Calculated properties

clean TiN(100) surface, one impact of a neutral 25 eV H atom, incident along the normal, on a line that passes 1.08 Å from N at the top and 1.12 Å from Ti 0.2 Å below the top, slab at 0 K, depths below the host's highest atom, negative above it by r2SCAN molecular dynamics (remark: the slab is thin for this impact; one trajectory, not a mean; leaves out the loss to the electrons, which may be larger) => depth of the impinging particle after 0.1 fs of simulation time -2.61 Å, depth of the impinging particle after 1 fs of simulation time -1.98 Å, depth of the impinging particle after 1.9 fs of simulation time -1.35 Å, depth of the impinging particle after 2.8 fs of simulation time -0.72 Å, depth of the impinging particle after 3.8 fs of simulation time -0.10 Å, depth of the impinging particle after 4.8 fs of simulation time 0.52 Å
trigonal tungsten semicarbide [P-31m], vacancy-assisted Mg migration, on W's site, paired with a vacancy of W, rich limits set by the pure elements or spontaneous vacancies, ignoring other compounds by PBEsol on r2SCAN geometries (remark: the same calculation in r2SCAN missed its lab check; diffusion in real samples may be far faster) => Ea for diffusion, equilibrium cv, W-rich 5.04 eV, Ea for diffusion, equilibrium cv, C-rich 4.94 eV
reaction AlH3(N(CH3)3)* → AlH2(N(CH3)3)* + H* on Al/Ni-terminated NiAl(110) precovered with 2.1 PF3 per nm², 0.94 nm² cell by rev-vdW-DF2 => r(Al···H) of the scissile bond in the transition structure 2.22 Å, magnitude of the imaginary vibrational wavenumber at the saddle point, slab kept rigid 266 cm^-1, net adsorbate charge at the transition state from Bader analysis 0.31 e, zero-point energy correction to the forward activation energy -0.02 eV
Pt/Co(0001) (single adatom, 1.5% biaxial compression) by RPBE (remark: not checked against measurements) => Ed (hopping, easiest direction) 0.133 eV